Task: estimate the DFT (r2SCAN) result for samarium vanadate [I41/amd].
Answer: mass density 5.22 g/cm³ and energy relative to competing phases -237 meV/atom

Task: estimate the r2SCAN+U result for layered lithium chromium oxide [R-3m].
Answer: mass density 4.33 g/cm³ and energy relative to competing phases -139 meV/atom

Task: estimate the DFT (r2SCAN) result for V5InC2 [Immm].
Answer: mass density 6.80 g/cm³, energy relative to competing phases 113 meV/atom, cohesive energy of the solid 5.46 eV atom⁻¹ and N(E_F) 0.51 per eV per atom

Q: What does DFT (r2SCAN) give for ScAl2Ge [I4/mmm]?
A: The mass density is 4.11 g/cm³, the energy relative to competing phases is 44 meV/atom, the cohesive energy of the solid is 4.21 eV atom⁻¹ and the N(E_F) is 0.26 per eV per atom.

Q: What does DFT (r2SCAN) give for TiNb2C3 [C2/m]?
A: The mass density is 6.85 g/cm³, the energy relative to competing phases is -2 meV/atom, the cohesive energy of the solid is 7.50 eV atom⁻¹ and the N(E_F) is 0.31 per eV per atom.

Task: estimate the DFT (r2SCAN) result for AgZnGaS3 [Cm].
Answer: mass density 4.49 g/cm³, energy relative to competing phases 22 meV/atom and cohesive energy of the solid 3.39 eV atom⁻¹

Q: What does r2SCAN+rVV10 give for monoclinic Cu2SiS3?
A: The mass density is 4.04 g/cm³, the energy relative to competing phases is 3 meV/atom and the cohesive energy of the solid is 4.27 eV atom⁻¹.
In experiments on it, the density is 3.63 g/cm³ (low-temperature).

Task: estimate the DFT (r2SCAN) result for LiGe3SbTe5 [R3m].
Answer: mass density 5.82 g/cm³, energy relative to competing phases 50 meV/atom and cohesive energy of the solid 2.92 eV atom⁻¹